Simulation summary

With DFT-LDA, we obtain for Sn<sub>2</sub>Ge<sub>4</sub>Te<sub>3</sub>Se<sub>3</sub> (Cm, monoclinic) (remark: doubtful: it includes the strain energy of another functional's geometry) an energy of mixing from SnGe2Te3 and SnGe2Se3 in the Cm structure of 13.46 meV/atom.